First-principles data

amorphous Si₃N₄ with 4.3 NH₂ and 4.3 NH per 100 Å² of surface, reaction [C5H7O2]* + Ru(C6H6)(chd) → [C5H7O2]Ru(C6H6)* + chd (Ru(C6H6)(chd) = (benzene)(1,3-cyclohexadiene)ruthenium) at a full inhibitor layer of acetylacetone (enol) (bound by Hacac + NH2* → C5H7O2* + NH3; 3.4 per nm²), at a gas pressure of 10 Pa, in a 1.16 nm² simulation cell; transition-state theory on HSE06-D3(BJ)//r²SCAN+rVV10 (remark: not checked against measurements; from a constrained structure, not a true saddle; its edge-sharing tetrahedra may be unusually reactive; one patch of a glass that a learned potential made; the products lie above the transition state; the slab has a lower form; with estimated vibrations); Arrhenius activation energy of the reaction from the adsorbed state at 250 °C 2.97 eV; lg(k/s⁻¹) for the reaction starting from the adsorbed state, 250 °C -15.4; log10 of the reaction probability per impingement at T = 250 °C -30.0
bare W(110), reaction Hf(NMe2)4 → C8H23HfN4* + H* (by C-H scission; Hf(NMe2)4 = tetrakis(dimethylamido)hafnium) at a full inhibitor layer of methanethiol (bound by MeSH → CH3S* + ½ H2; 8.1 per nm²), less one molecule per cell,, 1.48 nm² cell, gas at 10 Pa; transition-state theory on optB88-vdW//r²SCAN+rVV10 (remark: not checked against measurements; an unconfirmed saddle; the reference layer relaxed to a lower form; with estimated vibrations); Arrhenius activation energy of the reaction from the adsorbed state at 250 °C 2.70 eV; lg(k/s⁻¹) for the reaction starting from the adsorbed state, 250 °C -17.5; log10 of the reaction probability per impingement at T = 250 °C -28.3
amorphous Al₂O₃ surface with an OH density of 7.2 nm⁻², reaction [C6H5N]H* + Mo(NMe2)4 → [C6H5N]Mo(NMe2)3* + HNMe2 (Mo(NMe2)4 = tetrakis(dimethylamido)molybdenum) at a full inhibitor layer of aniline (bound by aniline + OH* → C6H6N* + H2O; 4.5 per nm²), at a gas pressure of 10 Pa, in a 1.11 nm² simulation cell; transition-state theory on optB88-vdW//r²SCAN+rVV10 (remark: not checked against measurements; from a constrained structure, not a true saddle; one patch of a glass that a learned potential made; the slab has a lower form; with estimated vibrations); Arrhenius activation energy of the reaction from the adsorbed state at 250 °C 6.00 eV; lg(k/s⁻¹) for the reaction starting from the adsorbed state, 250 °C -48.4; log10 of the reaction probability per impingement at T = 250 °C -59.7
amorphous HfO2 with 6.7 OH per nm², reaction OH* + EtOH → OEt* + H2O (EtOH = ethanol), 1.19 nm² cell, gas at 10 Pa; transition-state theory on rev-vdW-DF2//r²SCAN+rVV10 (remark: this method missed its lab check on sticking probabilities; one patch of a glass that a learned potential made); Arrhenius activation energy of the reaction from the adsorbed state at 250 °C 0.42 eV; lg(k/s⁻¹) for the reaction starting from the adsorbed state, 250 °C 9.0; log10 of the backward rate constant (s⁻¹) at 250 °C 10.2; log10 of the reaction probability per impingement at T = 250 °C -0.5
pristine Ru(0001), reaction [C2H5O]* + Ru(tmm)(CO)3 → [C2H5O]Ru(tmm)(CO)2* + CO (Ru(tmm)(CO)3 = tricarbonyl(trimethylenemethane)ruthenium) at a full inhibitor layer of ethanol (bound by EtOH → C2H5O* + ½ H2; 5.7 per nm²), less one molecule per cell,, at a gas pressure of 10 Pa, in a 1.57 nm² simulation cell; transition-state theory on r²SCAN+rVV10 (remark: not checked against measurements; from a constrained structure, not a true saddle; the top may be a constrained point on the way into the layer; with estimated vibrations); Arrhenius activation energy of the reaction from the adsorbed state at 250 °C 0.35 eV; log10 of the frequency factor for reaction of the adsorbed molecule in s⁻¹ at 250 °C 12.1; lg(k/s⁻¹) for the reaction starting from the adsorbed state, 250 °C 8.6; log10 of the backward rate constant (s⁻¹) at 250 °C -0.8; log10 of the reaction probability per impingement at T = 250 °C -5.9
bare Cu(111), reaction HfCpCl3 → HfCl3* + C5H5* (HfCpCl3 = trichloro(cyclopentadienyl)hafnium) at a full inhibitor layer of acetylacetone (enol) (bound by Hacac → C5H7O2* + ½ H2; 2.7 per nm²), 1.48 nm² cell, gas at 10 Pa; transition-state theory on optB88-vdW//r²SCAN+rVV10 (remark: not checked against measurements; from a constrained structure, not a true saddle; the inhibitors move aside, over an unknown barrier; with estimated vibrations); Arrhenius activation energy of the reaction from the adsorbed state at 250 °C 1.01 eV; lg(k/s⁻¹) for the reaction starting from the adsorbed state, 250 °C 3.4; log10 of the gross forward rate per site in s⁻¹ at 250 °C, not corrected for the reverse reaction -3.5
TiN(111) terminated by a full O overlayer where the next N plane would sit, with one H per three O, reaction O-H* + MoO2Cl2 → O-MoO2Cl* + HCl at a full inhibitor layer of trimethoxy(propyl)silane (bound by Si(nPr)(OMe)3 + H* → SiC5H13O2* + CH4O; 1.8 per nm²), at a gas pressure of 10 Pa, in a 1.62 nm² simulation cell; transition-state theory on rev-vdW-DF2//r²SCAN+rVV10 (remark: not checked against measurements; from a constrained structure, not a true saddle; other bonds change too; the adsorbed precursor is ionized, so this holds only at about one per cell; the products lie above the transition state; with estimated vibrations); Arrhenius activation energy of the reaction from the adsorbed state at 400 °C 0.53 eV; lg(k/s⁻¹) for the reaction starting from the adsorbed state, 400 °C 8.0
amorphous SiO₂ surface with an OH density of 4.1 nm⁻², reaction O-H* + AlMe2(OiPr) → O-AlMe2* + iPrOH (AlMe2(OiPr) = isopropoxodimethylaluminium) at a full inhibitor layer of acetic acid (bound by AcOH + OH* → C2H3O2* + H2O; 3.4 per nm²), less one molecule per cell,, at a gas pressure of 10 Pa, in a 1.45 nm² simulation cell; transition-state theory on HSE06-D3(BJ)//r²SCAN+rVV10 (remark: not checked against measurements; one patch of a glass that a learned potential made; the slab has a lower form; with estimated vibrations); Arrhenius activation energy of the reaction from the adsorbed state at 250 °C 0.32 eV; lg(k/s⁻¹) for the reaction starting from the adsorbed state, 250 °C 10.0; log10 of the backward rate constant (s⁻¹) at 250 °C 4.5; Arrhenius desorption energy E_des of the gaseous product, T = 250 °C 0.97 eV; log10 k_des (k_des in s⁻¹) for the gaseous product at 250 °C 7.6; log10 of the reaction probability per impingement at T = 250 °C 0.0
amorphous TiO₂ surface with an OH density of 4.1 nm⁻², reaction OH* + EtOH → OEt* + H2O (EtOH = ethanol), at a gas pressure of 10 Pa, in a 1.46 nm² simulation cell; transition-state theory on r²SCAN+rVV10 (remark: this method missed its lab check on sticking probabilities; a lower path may exist; one patch of a glass that a learned potential made; the saddle may be that of another motion); Arrhenius activation energy of the reaction from the adsorbed state at 250 °C 0.67 eV; log10 of the frequency factor for reaction of the adsorbed molecule in s⁻¹ at 250 °C 14.0; lg(k/s⁻¹) for the reaction starting from the adsorbed state, 250 °C 7.6; log10 of the backward rate constant (s⁻¹) at 250 °C 12.6; log10 of the reaction probability per impingement at T = 250 °C -2.1
pristine Mo(110), reaction MoCl5 → MoCl4* + Cl* at a full inhibitor layer of acetylacetone (enol) (bound by Hacac → C5H7O2* + ½ H2; 3.3 per nm²), less one molecule per cell,, at a gas pressure of 10 Pa, in a 1.54 nm² simulation cell; transition-state theory on r²SCAN+rVV10 (remark: not checked against measurements; an unconfirmed saddle; with estimated vibrations); Arrhenius activation energy of the reaction from the adsorbed state at 400 °C 0.56 eV; log10 of the frequency factor for reaction of the adsorbed molecule in s⁻¹ at 400 °C 13.2; lg(k/s⁻¹) for the reaction starting from the adsorbed state, 400 °C 9.0; log10 of the backward rate constant (s⁻¹) at 400 °C 12.7; log10 of the gross forward rate per site in s⁻¹ at 400 °C, not corrected for the reverse reaction 4.1
clean (001) surface of C54-TiSi₂, reaction Hf(NMe2)4 → Hf(NMe2)3* + NMe2* (Hf(NMe2)4 = tetrakis(dimethylamido)hafnium), at a gas pressure of 10 Pa, in a 1.57 nm² simulation cell; transition-state theory on r²SCAN+rVV10 (remark: this method missed its lab check on sticking probabilities; the slab has a lower form); Arrhenius activation energy of the reaction from the adsorbed state at 250 °C 0.67 eV; log10 of the frequency factor for reaction of the adsorbed molecule in s⁻¹ at 250 °C 12.7; lg(k/s⁻¹) for the reaction starting from the adsorbed state, 250 °C 6.3; log10 of the backward rate constant (s⁻¹) at 250 °C 4.3; log10 of the gross forward rate per site in s⁻¹ at 250 °C, not corrected for the reverse reaction 4.1
hydroxylated m-ZrO₂(1̄11) surface (4.5 bridging OH/nm²), reaction [C2H5O]* + Hf(NMe2)4 → NMe2* + [C2H5O]Hf(NMe2)3 (Hf(NMe2)4 = tetrakis(dimethylamido)hafnium) at a full inhibitor layer of ethanol (bound by EtOH + OH* → C2H5O* + H2O; 4.5 per nm²), at a gas pressure of 10 Pa, in a 1.33 nm² simulation cell; transition-state theory on r²SCAN+rVV10 (remark: not checked against measurements; from a constrained structure, not a true saddle; with estimated vibrations); Arrhenius activation energy of the reaction from the adsorbed state at 250 °C 1.29 eV; log10 of the frequency factor for reaction of the adsorbed molecule in s⁻¹ at 250 °C 7.1; lg(k/s⁻¹) for the reaction starting from the adsorbed state, 250 °C -5.4; log10 of the reaction probability per impingement at T = 250 °C -19.3
Cu2O(100) with 5.6 bridging OH per nm² (a model of copper's native oxide), reaction OH* + aniline → NHPh* + H2O, 1.43 nm² cell, gas at 10 Pa; transition-state theory on r²SCAN+rVV10 (remark: this method missed its lab check on sticking probabilities); Arrhenius activation energy of the reaction from the adsorbed state at 250 °C 0.52 eV; log10 of the frequency factor for reaction of the adsorbed molecule in s⁻¹ at 250 °C 12.3; lg(k/s⁻¹) for the reaction starting from the adsorbed state, 250 °C 7.3; log10 of the backward rate constant (s⁻¹) at 250 °C 6.5; log10 of the reaction probability per impingement at T = 250 °C -2.4
AlN(0001) slab in which three of every four top aluminum atoms carry NH₂ and the fourth carries NH₃, reaction N-H* + Hf(OtBu)4 → N-Hf(OtBu)3* + tBuOH (Hf(OtBu)4 = tetrakis(tert-butoxo)hafnium), at a gas pressure of 10 Pa, in a 1.00 nm² simulation cell; transition-state theory on HSE06-D3(BJ)//r²SCAN+rVV10 (remark: r2SCAN+rVV10 missed its lab check on sticking probabilities; crowded by its periodic images; the polar slab has an unscreened field); Arrhenius activation energy of the reaction from the adsorbed state at 250 °C 1.13 eV; lg(k/s⁻¹) for the reaction starting from the adsorbed state, 250 °C -2.8; log10 of the backward rate constant (s⁻¹) at 250 °C 12.9; log10 of the reaction probability per impingement at T = 250 °C -11.9
pristine Ir(111), reaction HfCl4 → HfCl3* + Cl*, at a gas pressure of 10 Pa, in a 1.02 nm² simulation cell; transition-state theory on r²SCAN+rVV10 (remark: this method missed its lab check on sticking probabilities); Arrhenius activation energy of the reaction from the adsorbed state at 250 °C 0.51 eV; log10 of the frequency factor for reaction of the adsorbed molecule in s⁻¹ at 250 °C 13.3; lg(k/s⁻¹) for the reaction starting from the adsorbed state, 250 °C 8.4; log10 of the backward rate constant (s⁻¹) at 250 °C 11.4; log10 of the gross forward rate per site in s⁻¹ at 250 °C, not corrected for the reverse reaction 4.1
pristine Co(0001), reaction MoF6 → MoF5* + F*, at a gas pressure of 10 Pa, in a 0.84 nm² simulation cell; transition-state theory on r²SCAN+rVV10 (remark: this method missed its lab check on sticking probabilities); Arrhenius activation energy of the reaction from the adsorbed state at 250 °C 0.34 eV; log10 of the frequency factor for reaction of the adsorbed molecule in s⁻¹ at 250 °C 12.3; lg(k/s⁻¹) for the reaction starting from the adsorbed state, 250 °C 9.1; log10 of the gross forward rate per site in s⁻¹ at 250 °C, not corrected for the reverse reaction 4.2
OH-terminated a-MoO₃ (4.1 OH/nm²) as a model for molybdenum native oxide, reaction O-H* + MoO2Cl2 → O-MoO2Cl* + HCl at a full inhibitor layer of aniline (bound by aniline + OH* → C6H6N* + H2O; 2.7 per nm²), at a gas pressure of 10 Pa, in a 1.46 nm² simulation cell; transition-state theory on HSE06-D3(BJ)//r²SCAN+rVV10 (remark: not checked against measurements; from a constrained structure, not a true saddle; one patch of a glass that a learned potential made; with estimated vibrations); Arrhenius activation energy of the reaction from the adsorbed state at 400 °C 0.87 eV; lg(k/s⁻¹) for the reaction starting from the adsorbed state, 400 °C 6.7; log10 of the backward rate constant (s⁻¹) at 400 °C 8.4; log10 of the reaction probability per impingement at T = 400 °C -5.5